According to DFT-r2SCAN, beta-La2WO6 in P212121 (at 300 K) has a percentage ratio of third-order to harmonic forces under classical thermal sampling of 15, a percent of heat-carrying phonon scattering due to four-phonon processes of 15 and a percentage of lattice thermal conductivity from wave-like tunnelling of 70.